Computed values

## monoclinic Cu2In2SSe4Zn (space group Cm)
SG4 results
remark: doubtful: it includes the strain energy of another functional's geometry
alloy formation enthalpy from the Cm parent compounds Cu2ZnIn2Se5 and Cu2ZnIn2S5: 2.395 meV atom⁻¹